Calculated properties

With r2SCAN+rVV10, we obtain for K1 P1 S2 [Cc, No. 9] a K0 of 20 GPa. With DFT (r2SCAN), we obtain for N8 Ti7 [Fm-3m, No. 225] a difference in %R between polarizations (λ = 555 nm) of 0 points. With DD-RSH-CAM with spin-orbit coupling, we obtain for O6 Sn2 Zr1 [Cmmm, No. 65] a theoretical bandgap difference (lowest direct − fundamental, DD-RSH-CAM) of 0.00 eV. With DFT (r2SCAN), we obtain for B1 Ca2 Cl1 N2 [R-3m, No. 166] a K0 of 61 GPa.